Simulation summary

compound & system & method & remark & change in ionization potential relative to the bare film (from the bulk VBM, averaged over both surfaces) [eV] \\
\hline
a free-standing (011) film of 8 cation layers cut from polar orthorhombic (Pca21) Hf0.5Zr0.5O2 & polar axis c, Hf and Zr in alternate planes, 1×2 cell, with 1 × (F⁻ added on the positive face and O replaced by F on the negative face) per 75 Å² cell & one-shot HSE06 on r2SCAN+rVV10 orbitals and geometries & not checked against measurements; the bare film is only metastable & 1.14 \\
free-standing (101) slab of tetragonal (P42/nmc) HfO$_{2}$ with 5 cation layers & indexed on a 3.6 × 3.6 × 5.2 Å cell, with 2 H2O taken up on each face per 45 Å² cell & r2SCAN+rVV10 & not checked against measurements; the bare film is only metastable; it may have no barrier to the lower form; sensitive to the arrangement of H; only metastable & -0.30 \\